Simulation summary

* Ta2MoSe4Te2 [P3m1]: PBEsol+DMFT maximum dynamically screened moment of a d shell in the paramagnetic state 0.091 Bohr magnetons, highest instantaneous on-site magnetic moment of the d electrons 1.798 Bohr magnetons, quasiparticle mass enhancement factor m*/m_b 1.019
* ZrRuTe [F-43m]: PBEsol+DMFT maximum dynamically screened moment of a d shell in the paramagnetic state 0.000 Bohr magnetons, highest instantaneous on-site magnetic moment of the d electrons 1.417 Bohr magnetons
* VGaF6 [R-3], +1.5% isotropic strain within the (0001) plane: PBEsol+DMFT maximum dynamically screened moment of a d shell in the paramagnetic state 1.969 Bohr magnetons, highest instantaneous on-site magnetic moment of the d electrons 2.081 Bohr magnetons
* Be2Ti [P6/mmm]: PBEsol+DMFT maximum dynamically screened moment of a d shell in the paramagnetic state 0.251 Bohr magnetons, highest instantaneous on-site magnetic moment of the d electrons 1.730 Bohr magnetons, quasiparticle mass enhancement factor m*/m_b 1.201
* Hf4RhAg [P4/mmm]: PBEsol+DMFT maximum dynamically screened moment of a d shell in the paramagnetic state 0.078 Bohr magnetons, highest instantaneous on-site magnetic moment of the d electrons 1.222 Bohr magnetons, quasiparticle mass enhancement factor m*/m_b 1.032
* BaCoNiP2 [I-4m2]: PBEsol+DMFT maximum dynamically screened moment of a d shell in the paramagnetic state 0.297 Bohr magnetons, highest instantaneous on-site magnetic moment of the d electrons 1.436 Bohr magnetons, quasiparticle mass enhancement factor m*/m_b 1.317
* IrRh2Al3 [Cmmm]: PBEsol+DMFT maximum dynamically screened moment of a d shell in the paramagnetic state 0.055 Bohr magnetons, highest instantaneous on-site magnetic moment of the d electrons 1.118 Bohr magnetons, quasiparticle mass enhancement factor m*/m_b 1.062
* TiIrGe [P-6m2]: PBEsol+DMFT maximum dynamically screened moment of a d shell in the paramagnetic state 0.211 Bohr magnetons, highest instantaneous on-site magnetic moment of the d electrons 1.615 Bohr magnetons, quasiparticle mass enhancement factor m*/m_b 1.169